First-principles data

Compound, Space group, Case, Functional, Remark, Result
Rh2NiGa3, "P4/mmm, no. 123", "zinc atom occupying a gallium lattice site (ZnGa) (14-fold site), substitution level 1/12", HSE06, doubtful: it includes the strain energy of another functional's geometry, substitution energy 0.1 eV
Sr3In2Sn2, "Immm, no. 71", "germanium atom occupying a tin lattice site (GeSn), substitution level 1/10", r2SCAN+SOC, -, density of states within about 0.4 eV of the Fermi level 0.307 states/eV per atom